Computed values

TaIrNiZn (space group I-4m2, no. 119), Pt replacing Ir, 1 in 8 by HSE06 => substitution energy 0.40 eV
Cd₂SnPbPAs₃ (space group P1, no. 1) by BEEF-vdW => transverse speed of sound in a polycrystal 1.897 km/s, elastic Debye temperature 202.8 K
Sc₄BiTe₃ (space group I4/mmm, no. 139) by r2SCAN => formation energy -1.18 eV/atom
Zr₃NbAl₂C₂ (space group P3m1, no. 156), neutral antisite Zr on the Nb sublattice, 32-atom cell by r2SCAN => density of states within about 0.4 eV of the Fermi level 0.356 states/eV per atom
ordered Hf₀.₅Zr₀.₅SnSe₄ (space group P-3m1, no. 164) by HSE06+D3(BJ) => theoretical widest gap near the Fermi level 1.037 eV, theoretical gap between filled and empty levels 1.037 eV
Ta₃Nb₂Fe (space group Cmmm, no. 65) by MACE-MPA-0 (machine-learned potential) => lowest optical phonon at the zone centre (negative if imaginary) 93.22 cm⁻¹
Ir₃NiSi₂ (space group P-4m2, no. 115), As replacing Si, 1 in 8 by PBEsol => substitution energy 1.25 eV
scheelite-type cesium pertechnetate (space group I4₁/a, no. 88), (001) slab, 13.9 Å film by LDA => ionization potential 7.60 eV
Ca₃Ag₂ (space group P4/mbm, no. 127), (100) slab, 8.0 Å film by PBEsol => surface energy 0.74 J/m2
ordered Rb₀.₂Na₀.₈I (space group C2/m, no. 12), (100) slab, 13.4 Å film by HSE06 => ionization potential 6.56 eV
Ti₆C₅, film, in (110) orientation,, about 9 Å thick, with Hf for the outermost Ti by HSE06 => density of states within about 0.2 eV of the Fermi level 0.333 states/eV per atom
TiIr₂Ga (space group I4/mmm, no. 139), (100) slab, 4.1 Å film by PBEsol => work function 4.27 eV
Mg₄Rh₃Cu (space group I4/mmm, no. 139), (100) slab, 4.4 Å film by HISS (remark: doubtful: it includes the strain energy of another functional's geometry) => surface energy 1.47 J/m2
monoclinic aluminum niobate by PBEsol => volume 11.8 Å³/atom
LaIrSiP (space group P4/nmm, no. 129), Cu replacing Ir, 1 in 8 by PBEsol => substitution energy 1.81 eV
Pb₇S₂Te₅ (space group P-1, no. 2), Sb replacing Pb (next to 6 Te), 1 in 14 by optB88-vdW (remark: doubtful: it includes the strain energy of another functional's geometry) => substitution energy 1.27 eV
Sc4Rh7Ge6 (space group Im-3m), Hf substituting for Sc, 1 in 8 by rev-vdW-DF2 => density of states within about 0.4 eV of the Fermi level 0.436 states/eV per atom
P2Se (space group P21/m), Sb substituting for Se, 1 in 8 by LDA (remark: doubtful: the moment doesn't fit the electron count, so bands are partly filled on this k-mesh) => net spin moment of the cell 0.703 μB, largest spin moment on one atom 0.314 μB
orthorhombic InS (space group Pnnm), Ir substituting for In, 1 in 16 by PBEsol => substitution energy 0.99 eV
KTlSe3 (space group Cmc21) by PBEsol+D3 => theoretical band gap 0.38 eV
SrLaAgIn (space group F-43m), (110) surface, 8.2 Å film by PBEsol (remark: doubtful) => density of states within about 0.2 eV of the Fermi level 0.842 states/eV per atom
Ti₂MoBi (space group P4/mmm, no. 123), Ta replacing Ti, 1 in 16 by HSE06 => density of states within about 0.4 eV of the Fermi level 0.479 states/eV per atom
BaOsBiO₆ (space group P312, no. 149), neutral interstitial Bi, 27-atom cell by PBEsol => density of states within about 0.4 eV of the Fermi level 0.407 states/eV per atom, spin polarisation near the Fermi level 12.78 %, net spin moment of the cell 4.269 μB, largest spin moment on one atom 0.722 μB
KAg2VO4 (space group I-42m), (100) surface, 14.5 Å film by PET-MAD-S 1.6+D3(BJ) (machine-learned potential) => surface energy 0.54 J/m2
Y₂PdIn₈ (space group P4/mmm, no. 123), Sn replacing In (site 1 of 3), 1 in 24 by HSE06 => substitution energy 0.02 eV
Pt₆Ir₄AlCo (space group Amm2, no. 38) by MACE-MPA-0 (machine-learned potential) (remark: not the ground state) => formation energy -0.11 eV/atom
Zr₂IrP (space group P2₁/m, no. 11), (010) slab, 5.7 Å film by r²SCAN+rVV10 (remark: doubtful: it includes the strain energy of another functional's geometry) => surface energy 2.19 J/m2
Mn2Fe3Co2Ni3 (space group Pm), neutral Mn vacancy (next to 2 Co, 1 Fe, 3 Mn and 6 Ni), 30-atom cell by HSE06 => density of states within about 0.4 eV of the Fermi level 0.349 states/eV per atom, spin polarisation near the Fermi level -39.42 %, net spin moment of the cell 62.18 μB, largest spin moment on one atom 3.807 μB
YScSe₂ (space group P4/mmm, no. 123), Cl replacing Se (next to 2 Sc and 4 Y), 1 in 16 by r2SCAN => density of states within about 0.4 eV of the Fermi level 0.610 states/eV per atom
SrMg₂Y (space group P4/mmm, no. 123), (110) slab, 8.4 Å film by PBEsol => surface energy 0.76 J/m2
In₂GaPSb₂ (space group I-4m2, no. 119), (100) slab, 6.6 Å film by r2SCAN => surface energy 0.56 J/m2
Sn₄Ge₃C (space group Cm, no. 8) by PET-OMAD-S (machine-learned potential) => formation energy 0.31 eV/atom